First-principles data

Within rev-vdW-DF2, the neutral point defect Ge_Se (site 1 of 7) in Sn2Ge2SSe7 [No. 156] (36-atom cell, from the pure elements) (remark: doubtful: a label or description may not fit the structure that was computed) is found to have an E_form of 0.07 eV. Within SevenNet-l3i5 (machine-learned potential), Rh4Mo [No. 87] (remark: without LO-TO splitting) is found to have a highest-frequency Γ mode without LO–TO splitting of 188 cm^-1. Within SevenNet-0 (machine-learned potential), Pt2PbSrF12 [No. 166] is found to have an elastic stiffness constant C11 of 46.26 GPa, an elastic stiffness constant C12 of 49.15 GPa, an elastic stiffness constant C13 of 38.84 GPa, an elastic stiffness constant C33 of 126.6 GPa, an elastic stiffness constant C44 of 14.85 GPa and a maximum phonon frequency at Γ (simulation cell) of 598.0 cm^-1. the (1 1 0) Heusler InCu2Zr surface (6.7 Å film) was studied in r2SCAN+SOC, where its average DOS within approximately ±0.2 eV of the Fermi level equals 0.621 states/eV per atom. Within r2SCAN+rVV10, the (1 1 0) Cu4MnSc5 surface [No. 123] (6.7 Å film) (remark: doubtful) is found to have a spin polarization around the Fermi energy of -2.96 %. Within revTPSS, the neutral point defect V_N (site 5 of 5) in NbTi5CN5 [No. 156] (48-atom cell) (remark: doubtful: the k-mesh, or the interpolation on it, may be too coarse) is found to have an average DOS within approximately ±0.4 eV of the Fermi level of 0.392 states/eV per atom. Within MACE-MPA-0 (machine-learned potential), Hf3Zr3Zn2O2 [Cm] is found to have a B_0 of 156 GPa. Within r²SCAN, the (1 0 1) Al2Co3Mn surface [No. 123] (5.4 Å film) (remark: doubtful) is found to have a surface energy γ of 2.52 J/m2.